Task: estimate the r²SCAN+U result for La2FeCrO6 (P21/c, no. 14).
Answer: saturation magnetic polarisation Js 0.19 T

Task: estimate the r²SCAN+U result for K3CrBrF6 (Pbam, no. 55).
Answer: saturation magnetic polarisation Js 0.11 T

Task: estimate the r²SCAN result for Co2SbTe3 (Pm).
Answer: saturation magnetic polarisation Js 0.091 T and spin polarization ratio at the Fermi level 91 %

Q: What does r²SCAN give for WCr2Al (Fm-3m)?
A: The saturation magnetic polarisation Js is 0.64 T and the spin polarization ratio at the Fermi level is -99 %.

Q: What does r²SCAN give for Sc2Mg3 (R-3m)?
A: The saturation magnetic polarisation Js is 0.083 T and the spin polarization ratio at the Fermi level is -5 %.

Q: What does r²SCAN give for Ce3CBi (Pm-3m)?
A: The saturation magnetic polarisation Js is 0.28 T and the spin polarization ratio at the Fermi level is 50 %.

Q: What does r²SCAN give for Ti5Zn2 (C2/m)?
A: The saturation magnetic polarisation Js is 0.048 T and the spin polarization ratio at the Fermi level is -3 %.

Q: What does r²SCAN give for KYbP2O7·2H2O (P21/c, no. 14)?
A: The saturation magnetic polarisation Js is 0.058 T.

Task: estimate the r²SCAN+rVV10 result for La3RhBi (Cmcm, no. 63).
Answer: saturation magnetic polarisation Js 0.047 T and spin polarization ratio at the Fermi level 18 %

Q: What does r²SCAN give for Ba3LaSn2O9 (P-3m1, no. 164)?
A: The saturation magnetic polarisation Js is 0.049 T and the spin polarization ratio at the Fermi level is -95 %.

Task: estimate the r²SCAN+U result for FrFePO4·6H2O (Imm2).
Answer: saturation magnetic polarisation Js 0.18 T

Task: estimate the r²SCAN result for Mn3CoRh12 (P4/mmm).
Answer: saturation magnetic polarisation Js 0.003 T and spin polarization ratio at the Fermi level -13 %

Q: What does r²SCAN give for ScMnCu4Ga2 (P4/mmm)?
A: The saturation magnetic polarisation Js is 0.41 T and the spin polarization ratio at the Fermi level is -17 %.

Q: What does r²SCAN+rVV10 give for Cs2HgNbBr6 (R-3m, no. 166)?
A: The saturation magnetic polarisation Js is 0.028 T.

Q: What does r²SCAN give for La2MgGa (P4/mmm, no. 123)?
A: The saturation magnetic polarisation Js is 0.017 T and the spin polarization ratio at the Fermi level is 27 %.

Task: estimate the r²SCAN result for FeZn2 (Cmcm, no. 63).
Answer: saturation magnetic polarisation Js 0.76 T and spin polarization ratio at the Fermi level -10 %

Q: What does r²SCAN give for Y2Rh (C2/m, no. 12)?
A: The saturation magnetic polarisation Js is 0.049 T and the spin polarization ratio at the Fermi level is 1 %.

Q: What does r²SCAN+U give for CaCuSi4O10 (P4/ncc)?
A: The saturation magnetic polarisation Js is 0.058 T.

Q: What does r²SCAN give for Y4Sc3 (R-3, no. 148)?
A: The saturation magnetic polarisation Js is 0.11 T and the spin polarization ratio at the Fermi level is 22 %.

Q: What does r²SCAN give for Mn3Fe5 (Cmmm, no. 65)?
A: The saturation magnetic polarisation Js is 1.87 T and the spin polarization ratio at the Fermi level is -55 %.

Q: What does r²SCAN give for Cu2MgAlS4 (I-42m, no. 121)?
A: The saturation magnetic polarisation Js is 0.071 T and the spin polarization ratio at the Fermi level is -60 %.

Task: estimate the r²SCAN+rVV10 result for Ba4PdPt (C2/c, no. 15).
Answer: saturation magnetic polarisation Js 0.020 T and spin polarization ratio at the Fermi level -2 %

Q: What does r²SCAN give for Rb4YPu3O12 (I4/mmm)?
A: The saturation magnetic polarisation Js is 0.18 T.

Q: What does r²SCAN+U give for CoMnAlO4 (P4122, no. 91)?
A: The saturation magnetic polarisation Js is 0.16 T.

Task: estimate the r²SCAN result for CaLa4Ru (P21/m, no. 11).
Answer: saturation magnetic polarisation Js 0.015 T and spin polarization ratio at the Fermi level -11 %

Q: What does r²SCAN+rVV10 give for RbLaPuBr6 (P-31c, no. 163)?
A: The saturation magnetic polarisation Js is 0.19 T.

Q: What does r²SCAN+U give for Ag2PbNpCl8 (P-1, no. 2)?
A: The saturation magnetic polarisation Js is 0.10 T.

Task: estimate the r²SCAN+rVV10 result for PuBr2 (P63mc, no. 186).
Answer: saturation magnetic polarisation Js 0.76 T and spin polarization ratio at the Fermi level 100 %

Q: What does r²SCAN give for Zr4CoZn (P4/mcc, no. 124)?
A: The saturation magnetic polarisation Js is 0.053 T and the spin polarization ratio at the Fermi level is -5 %.

Task: estimate the r²SCAN result for CaCoNi (Imma, no. 74).
Answer: saturation magnetic polarisation Js 0.43 T and spin polarization ratio at the Fermi level -46 %

Q: What does r²SCAN+U give for KCr(CO3)2 (R-3, no. 148)?
A: The saturation magnetic polarisation Js is 0.29 T.

Q: What does r²SCAN give for GdAl3(BO3)4 (R32, no. 155)?
A: The saturation magnetic polarisation Js is 0.45 T.